Compound, Space group, Case, Functional, Surface energy [J/m2]
rhombohedral NiPd3S, "R-3c, No. 167", "(10-10)-oriented surface, ISPIN = 1", r2SCAN, 1.10
triclinic LiLa2YHfTiO9, "P-1, No. 2", (11-1)-oriented surface, r2SCAN, 1.28